Simulation summary

We ran DFT (PBEsol) on a two-dimensional (2D) nanosheet of Hf$_{2}$SSe$_{3}$ (isotropic in-plane strain of +1.5%) and found that its VBM depth below vacuum is 5.9 eV.
When Cd2BiAsSe6 (P31m) is calculated with DFT (PBE), the mass density is 6.014 g/cc, the mean NN distance is 2.673 angstrom, the a-axis length is 6.705 angstrom, the lattice parameter c is 6.967 angstrom and the mean first-shell distance at the Se site is 2.826 angstrom.
When CoNi3Si4 (Pmc21) (+2.4% biaxial strain in the (001) plane) is calculated with DFT (PBEsol), the average DOS within approximately ±0.4 eV of the Fermi level is 0.308 states/eV per atom, the E(ε) − E(0) is 10.10 meV atom⁻¹ and the mean biaxial stress (tension positive) is 5.716 GPa.
When Si5Ge3 (P-43m) (at 2 GPa) is calculated with PBE+D3(BJ), the calculated electronic band gap is 0.4 eV.
We ran PET-OMat-S (machine-learned potential) on Co$_{3}$PdB$_{2}$ (#42) (ε_[001] = -3%, uniaxial) and found that its volume is 9 Å3/atom.
When In$_{5}$AlSb$_{6}$ (#8) is calculated with PET-OMat-S (machine-learned potential), the volume is 35 Å3/atom.
We ran HSE06@PBE on In$_{2}$AlBN$_{4}$ (#8) and found that its calculated smallest direct gap is 1.803 eV.
When MnFeGe$_{4}$ (#97) (biaxial ε$_{∥}$ = +2%, (100) plane) is calculated with DFT (PBEsol), the volume is 14 Å3/atom.